Ni (111)–1L MoSSe (S side down) interface
functional: r2SCAN+rVV10 with HSE06 band edges
remark: this method failed a lab check: a barrier's change between two contacts, against spectra
electron barrier: 0.685 eV
hole barrier: 1.26 eV

cubic Ir (111) deposited on trigonal GeO2 (10-10), coincidence cell 2
functional: r2SCAN+rVV10 with HSE06 band edges
remark: this method failed a lab check: a barrier's change between two metals on one substrate
electron barrier: 1.94 eV
hole barrier: 3.49 eV

face-centered cubic Pt (111) deposited on hexagonal MoTe2 (0001)
functional: r2SCAN+rVV10 with HSE06 band edges
remark: this method failed a lab check: a barrier's change between two metals on one substrate
electron barrier: 0.536 eV
hole barrier: 0.672 eV
expt.: Pt on MoTe2: Schottky barrier for holes 40 meV (exfoliated channel, flat-band condition, thermionic emission)

3C-Ag (110) deposited on triclinic Ca2V2O7 (001)
functional: r2SCAN+rVV10 with HSE06 band edges
remark: this method failed a lab check: a barrier's change between two metals on one substrate
electron barrier: 0.681 eV
hole barrier: 3.83 eV

RuO2 on top of AlAs (110)
functional: r2SCAN with HSE06 band edges
remark: this method failed a lab check: a barrier's change between two contacts on one III–V crystal; this method failed a lab check: a barrier's change between two nitrides or other such compounds on Si or Ge
electron barrier: 0.905 eV
hole barrier: 1.09 eV

PdSi on Cd2SeTe(110)
functional: r2SCAN with HSE06 band edges
remark: this method failed a lab check: a barrier's change between two contacts on one III–V crystal; this method failed a lab check: a barrier's change between two nitrides or other such compounds on Si or Ge
electron barrier: -0.105 eV
hole barrier: 1.20 eV

a-SiZrO4–4H-SiC interface
functional: r2SCAN with hybrid band edges
remark: a learned potential made the glass; this method failed a lab check: barrier for electrons
electron barrier: 1.27 eV

hexagonal NbSi2 (10-10) deposited on orthorhombic AgCuS (010)
functional: r2SCAN+rVV10 with HSE06 band edges
remark: this method failed a lab check: a barrier's change between two metals on one substrate
electron barrier: 0.667 eV
hole barrier: 0.462 eV

body-centered cubic Na (110) deposited on tetragonal ScVO4 (100)
functional: r2SCAN+rVV10 with HSE06 band edges
remark: this method failed a lab check: a barrier's change between two metals on one substrate
electron barrier: 0.238 eV
hole barrier: 3.90 eV

Pnma Nb2C(100) on Immm K2PtS2(011)
functional: r2SCAN+rVV10 with HSE06 band edges
remark: this method failed a lab check: a barrier's change between two metals on one substrate
electron barrier: 0.573 eV
hole barrier: 1.83 eV

P4/mmm TiAlN2(110) [rock salt (100)] on Pnma Li3PO4(101), fit 2
functional: r2SCAN+rVV10 with HSE06 band edges
remark: this method failed a lab check: a barrier's change between two metals on one substrate
electron barrier: 2.17 eV
hole barrier: 5.79 eV

Pt2Si on Cd2SeTe(001)
functional: r2SCAN with HSE06 band edges
remark: this method failed a lab check: a barrier's change between two contacts on one III–V crystal; this method failed a lab check: a barrier's change between two nitrides or other such compounds on Si or Ge
electron barrier: -0.0246 eV
hole barrier: 1.12 eV

Cu (111) coating on corundum-type Al2O3 (01−12)
functional: r2SCAN+rVV10 with HSE06 band edges
electron barrier: 4.11 eV
expt.: Cu on Al2O3 (amorphous): Schottky barrier for electrons 3.6 eV (ALD film on (100) Si, not crystallized, internal photoemission)

body-centered cubic Ta (111) deposited on orthorhombic V2MoO8 (010)
functional: r2SCAN+rVV10 with HSE06 band edges
remark: this method failed a lab check: a barrier's change between two metals on one substrate
electron barrier: -0.0981 eV
hole barrier: 2.05 eV

Er3Si5 on top of CdS (000-1)
functional: r2SCAN with HSE06 band edges
remark: this method failed a lab check: a barrier's change between two contacts on one III–V crystal; this method failed a lab check: a barrier's change between two nitrides or other such compounds on Si or Ge; 4f levels left out
electron barrier: -0.145 eV
hole barrier: 2.31 eV

cubic YPt3 (100) deposited on rhombohedral InSe (0001)
functional: r2SCAN+rVV10 with HSE06 band edges
remark: this method failed a lab check: a barrier's change between two metals on one substrate
electron barrier: 0.441 eV
hole barrier: 0.683 eV

TiSi2 (010) (Cmcm) deposited on cubic GaAs (100)
functional: r2SCAN+rVV10 with HSE06 band edges
remark: this method failed a lab check: a barrier's change between two metals on one substrate
electron barrier: 0.982 eV
hole barrier: 0.324 eV
expt.: TiSi2 on GaAs: Schottky barrier for electrons 0.76 eV (after RTA, ideality factor 1.09)

monoclinic NbSb2 (001) deposited on zircon-type YVO4 (110)
functional: r2SCAN+rVV10 with HSE06 band edges
remark: this method failed a lab check: a barrier's change between two metals on one substrate
electron barrier: 0.386 eV
hole barrier: 4.07 eV

Mo (100)–1L TiS3 interface
functional: r2SCAN+rVV10 with HSE06 band edges
remark: the sheet didn't stay whole; this method failed a lab check: a barrier's change between two contacts, against spectra
electron barrier: 0.00620 eV
hole barrier: 1.11 eV

cubic NdSe (100) deposited on rhombohedral RbLuSe2 (0001)
functional: r2SCAN+rVV10 with HSE06 band edges
remark: this method failed a lab check: a barrier's change between two metals on one substrate; 4f levels left out
electron barrier: 2.59 eV
hole barrier: 0.0636 eV

face-centered cubic Rh (110) deposited on rhombohedral NaInSe2 (10-14)
functional: r2SCAN+rVV10 with HSE06 band edges
remark: this method failed a lab check: a barrier's change between two metals on one substrate
electron barrier: 0.306 eV
hole barrier: 1.48 eV

Pt(111) on BaWO4(001) (scheelite structure)
functional: r2SCAN+rVV10 with HSE06 band edges
electron barrier: 2.76 eV

trigonal Ta2C (0001) deposited on monoclinic La2SiO5 (010)
functional: r2SCAN+rVV10 with HSE06 band edges
remark: this method failed a lab check: a barrier's change between two metals on one substrate
electron barrier: 2.03 eV
hole barrier: 4.22 eV

Pt (111)–1L GaS interface
functional: r2SCAN+rVV10 with HSE06 band edges
remark: this method failed a lab check: a barrier's change between two contacts, against spectra
electron barrier: 1.10 eV
hole barrier: 2.17 eV